Calculated properties

3C-SiC (F-43m) with P on 6.25% of the Si sites (3.0×10²¹ cm⁻³), periodic array of neutral dopants, at the undoped r2SCAN lattice, no spin-orbit coupling by TASK on r2SCAN geometries (remark: not checked against measurements) => shift of the valence band maximum on doping, referenced to the host atomic cores -0.103 eV, remaining spectral weight at the top of the valence band 98 %, P-projected weight of the valence-band edge 1.8 %, CBM shift upon doping, with host-core alignment -0.165 eV, CBM spectral weight 99 %, percentage contribution of phosphorus to the conduction band minimum (CBM) 8.1 %
4H-CSi, Cu_Si defect, polytype 4H, site Si(h), charge state 0, 3 unpaired e⁻, defect conc. 1E20/cm³ by r2SCAN + T-matrix and Boltzmann transport (remark: this method missed its lab check; leaves out scattering by the defect's spin or reorientation) => mean phonon relaxation rate due to defect scattering at 2 THz 0.29 ns⁻¹, mean phonon relaxation rate due to defect scattering at 3 THz 2.2 ns⁻¹, mean phonon relaxation rate due to defect scattering at 4 THz 19 ns⁻¹, mean phonon relaxation rate due to defect scattering at 6 THz 190 ns⁻¹, mean phonon relaxation rate due to defect scattering at 8 THz 70 ns⁻¹, mean phonon relaxation rate due to defect scattering at 12 THz 100 ns⁻¹
InGaZnO4 (amorphous, low density, 5.53 g/cm³), O atom (bonded to 2 In and 2 Zn; 3.81 Å from the defect) at an O vacancy (charge +2; the missing O was bonded to 2 Ga and 1 Zn; nearest metals Ga at 1.8 Å, Zn at 2.0 Å, Ga at 2.1 Å, Ga at 3.3 Å and Ga at 3.7 Å) by HSE06 on r2SCAN geometries (remark: such values missed their lab check; a learned potential made the glass) => ¹⁷O NMR quadrupolar coupling parameter C_Q -1.79 MHz
perovskite-structured BaTiO3, P4mm phase under (001) epitaxial strain to match SrVO3 by PBEsol (remark: not checked against measurements) => energy of the strained cell relative to the stress-free cell 163.4 meV per formula unit, avg. in-plane stress (tensile +, compressive −) -9.7 GPa, biaxial epitaxial strain η (negative = compressive, positive = tensile) -4.50 %
[Hg(C2H3N3)(OH)(H2O)]+ (solvent: water), T-shaped, singlet, ligand bound by 1 ring N, protonated at ring N; ligand, in any protonation state: 1,2,4-triazole by B3LYP-D4/C-PCM with no outer waters => highest harmonic frequency 3841 1/cm
antipolar orthorhombic (Pbca) Hf0.5Zr0.5O2 with Si on 6.25% of the cation sites, clamped to the polar phase's (001) plane at -3% biaxial strain, in its own lowest orientation, one quasi-random Hf15Zr15Si2O64 cell by HSE06 on r2SCAN+rVV10 geometries (remark: not checked against measurements) => highest occupied level relative to that of the polar Pca2_1 film, aligned at the anions 0.04 eV, CBM relative to the polar Pca21 film's CBM, anion-aligned -0.28 eV
reaction Mo(CH2CHCH2)Cp(CO)2* → Mo(CH2CHCH2)Cp(CO)* + CO* on Mo(110) precovered with 2.9 CH2CHCH2 per nm², in-plane cell area 1.75 nm² by harmonic transition-state theory on RPBE//rev-vdW-DF2 (remark: the layer rearranges into a higher form than its reference, and a lower one may exist; the search may have missed a lower arrangement of the layer; only an estimate, as no saddle converged; may be too fast, as any rise to the separated fragments isn't counted) => log10 of the reactive uptake coefficient at 300 °C, excluding site blocking by the layer -19.9
fluorinated α-Al2O3(0001), with 15.3 F per nm², reaction Al(Me2amd)* + F* + H(Me2amd)(g) → Al(Me2amd)2* + HF(g) (Me2amd = N,N'-dimethylacetamidinate) at a top Al atom (originally bonded to 3 O and 3 F), 1.37 nm² cell by HSE06-D3(BJ)//r2SCAN+rVV10 (remark: not checked against measurements) => reaction energy of the ligand's uptake 0.37 eV